## GaP (space group F-43m), Zr on Ga's site at the coherent twin boundary on (111), a rotation twin, charge +1, relative to its site in the bulk on the polar fault's lower-energy side
PBEsol on rescaled r2SCAN geometries (VASP) results
remark: not checked against measurements; uncertain by about 0.005 eV from the potential step across the fault
site energy (1.2 Å from the fault's middle towards the anion face, in hexagonal stacking): -0.071 eV
site energy (2.0 Å from the fault's middle towards the cation face, in cubic stacking): -0.077 eV

## zinc-blende ZnSe (space group F-43m), point defect H_i
HSE06 hybrid DFT results
remark: the host's gap may be too narrow
transition level above valence band (+1/-1): 1.72 eV
transition level below conduction band (+1/-1): 0.70 eV